crystal  symmetry  system  functional  remark  net magnetization [μB/atom]  experimental value
Fe2CoNi5  P4/mmm, #123  -  r2SCAN+rVV10  -  1.39  -
KNaMnO2  Cccm  -  PBE+U  -  0.00  -
VMnNiSn  F-43m, #216  under 16 GPa pressure  PW91  doubtful  0.11  -
Bh CoPt  -  -  GGA-PBE  -  1.12  CoPt (tetragonal, P4/mmm): saturation moment per atom = 1.18 μB (low temperature)
NiI2 (nickel(II) iodide)  R-3m, #166  under 3 GPa pressure  rev-vdW-DF2  -  0.54  -
Ba2CrSO6  I4/mmm, #139  -  PBE+U  -  0.40  -
trirutile Ta2CrO6  P42/mnm, #136  -  PBE+U  -  0.00  -
MgV2C4O12  C2, #5  -  PBE+U  -  0.21  -
Mo3VTe8  P-6m2  +1.5% biaxial strain in the (0001) plane  rev-vdW-DF2  -  0.07  -
KTlCr2F6  Fm-3m  +2% biaxial strain in the (001) plane  DFT-LDA  -  0.80  -
Mn2Co4GeSb  R-3m, #166  -  LDA (VWN)  -  1.30  -
RbFeTe2  C2/c, #15  -  r2SCAN meta-GGA  -  0.00  -
MgMn2Se3  Cmcm, #63  (001)-plane biaxial strain: +1.5%  GGA-PBEsol  -  0.00  -
Li4TlCrO4  Fmm2, #42  -  PBE+U  -  0.30  -
Heusler Co2MnGa  -  -  GGA-PBE  -  1.03  saturation moment per atom = 1.01 μB (L21, spontaneous magnetisation at 4.2 or 5 K)
Mn2Co4GaSi  R-3m  -  DFT-LDA  -  1.13  -